With r2SCAN+rVV10, we obtain for a-Se-Sb-Ge-In (29 at.% Sb, 21 at.% Ge and 10 at.% In, balance Se) (remark: a learned potential made the glass) a vibrational specific heat (harmonic, T = 100 K) of 0.200 J/(g K), a vibrational specific heat (harmonic, T = 150 K) of 0.231 J/(g K), a vibrational specific heat (harmonic, T = 200 K) of 0.245 J/(g K), a vibrational specific heat (harmonic, T = 250 K) of 0.252 J/(g K), a vibrational specific heat (harmonic, T = 300 K) of 0.256 J/(g K) and a vibrational specific heat (harmonic, T = 400 K) of 0.261 J/(g K).